Computed values

1. orthorhombic Zn2OCl2 (space group Fddd), +1.5% [001] uniaxial strain, lateral dimensions fixed: GGA-PBEsol (remark: doubtful) hole effective mass mh* harmonically averaged over directions 1.262 m_e
2. α-quartz germanium(IV) oxide, +1.5% strain applied along the [1-100] axis: r²SCAN (remark: doubtful: two programs disagree under PBEsol) hole effective mass mh* harmonically averaged over directions 5.573 m_e